| Crystal | Symmetry | Case | Functional | Result |
|---|---|---|---|---|
| CoRhTi4 | #123 | neutral Co-on-Ti antisite (CoTi) (next to 4 Co, 1 Rh and 9 Ti), cell size N_atoms = 24 | PBEsol+SOC | density of states N(E) averaged over approximately E_F ± 0.4 eV 0.980 states/eV per atom; maximum local spin moment 0.582 μB; maximum absolute m_orb over all atomic sites 0.027 μB |
| SnTe8Ti4 | #216 | - | LDA | density of states N(E) averaged over approximately E_F ± 0.4 eV 0.675 states/eV per atom; electron spin polarization in an energy window around E_F 22.33 %; maximum local spin moment 0.565 μB |